Computed values

Compound, Symmetry, System, Method, Remark, Result, observed
Al₄Fe₂Be₅, C2/m, "(001) biaxial strain, ε = -3.6%", SevenNet-l3i5 (machine-learned potential), -, V/N 10.9 Å³/atom, -
Ga₇As₂Sb₅, R3m, -, PET-MAD-S 1.6 (machine-learned potential), -, G_H 32.69 GPa; VRH Young's modulus 81.34 GPa; C11 100.4 GPa; C12 31.65 GPa; C13 25.21 GPa; C33 112.4 GPa, -
GeSiCSn, P3m1, at 2 GPa, rev-vdW-DF2, -, density of states N(E) averaged over approximately E_F ± 0.2 eV 0.182 states/eV per atom, -
IrPtCo₂Si₄, Pm, -, SCAN, doubtful: it includes the strain energy of another functional's geometry, formation enthalpy -0.65 eV atom⁻¹, -
In₅P₃As₂, I-4m2, -, DFT-LDA, -, bulk modulus K 66 GPa, -
ZrSi (zirconium monosilicide), Cmcm, -, DFT-LDA, -, formation enthalpy -0.54 eV atom⁻¹, ZrSi (phase not stated): formation enthalpy = -155 kJ/mol (298 K)
GeSe2, I-42d, +3% uniaxial strain along [001], DFT (PBE), without LO-TO splitting, highest Γ-point phonon frequency 281 cm⁻¹, -
VCo6Ge3Si3, P6mm, -, rSCAN, -, density of states N(E) averaged over approximately E_F ± 0.4 eV 0.602 states/eV per atom; near-E_F spin polarization 15.78 %; largest local spin magnetic moment μ_spin 1.814 μB, -
Nb₃Ta₂C₅, C2/m, at the lattice parameters of Ta₂Nb₃N₅, DFT (PBEsol), -, density of states N(E) averaged over approximately E_F ± 0.2 eV 0.319 states/eV per atom, -
TiSiC₂, P3m1, -, DFT (PBEsol), -, C13 133.5 GPa; C33 196.3 GPa; C44 70.82 GPa, -
NdBC, I4mm, -, PET-OMat-S (machine-learned potential), -, C11 147.8 GPa; C12 49.01 GPa; C13 9.12 GPa; C33 303.8 GPa; C44 -16.19 GPa, -
SiSn, Fmmm, -, AM05, without LO-TO splitting, highest Γ-point phonon frequency 417 cm⁻¹, -